Calculated properties

According to B2GP-PLYP-D3(BJ)//ωB97X-D3(BJ), the gas-phase dissociative ionization e⁻ + V(O)Me → VO + CH3⁺ + 2 e⁻ (remark: not checked against measurements) has a minimum energy thermochemically required for the reaction at 0 K of 12.02 eV.

At the ωB97M-V//ωB97X-D3(BJ) level, the gas-phase dissociative ionization e⁻ + CHF2OCH3 → CHF2O + CH3⁺ + 2 e⁻ (parent molecule: difluoromethyl methyl ether) shows a minimum energy thermochemically required for the reaction at 0 K of 13.62 eV.

According to PBE0-D3(BJ)//ωB97X-D3(BJ), the gas-phase dissociative ionization e⁻ + BMe2(NMe2) → BMe(NMe2) + CH3⁺ + 2 e⁻ (remark: not checked against measurements) has a minimum energy thermochemically required for the reaction at 0 K of 14.19 eV.

At the PBE0-D3(BJ)//ωB97X-D3(BJ) level, F-atom loss on electron ionization of gaseous MoF3(NH2) (products: MoF2(NH2)⁺ + F + 2 e⁻) (remark: not checked against measurements) shows a minimum energy thermochemically required for the reaction at 0 K of 12.87 eV.

According to B2GP-PLYP-D3(BJ)//ωB97X-D3(BJ), the gas-phase ion-pair dissociation e⁻ + ReF3 → ReF2⁺ + F⁻ + e⁻ (remark: not checked against measurements) has a minimum energy thermochemically required for the reaction at 0 K of 10.48 eV.

According to ωB97M-V//ωB97X-D3(BJ), the gas-phase dissociative electron attachment e⁻ + MeCHO → CH3CO⁻ + H (parent molecule: acetaldehyde) (remark: not checked against measurements) has a minimum energy thermochemically required for the reaction at 0 K of 3.37 eV.

According to PBE0-D3(BJ)//ωB97X-D3(BJ), the gas-phase dissociative electron attachment e⁻ + ZrCl4(NH3) → ZrCl3(NH3) + Cl⁻ (remark: not checked against measurements) has a minimum energy thermochemically required for the reaction at 0 K of 1.21 eV.

At the PBE0-D3(BJ)//ωB97X-D3(BJ) level, the gas-phase dissociative electron attachment e⁻ + MoCl2(OMe) → MoCl2 + OCH3⁻ (remark: not checked against measurements) shows a minimum energy thermochemically required for the reaction at 0 K of 2.34 eV.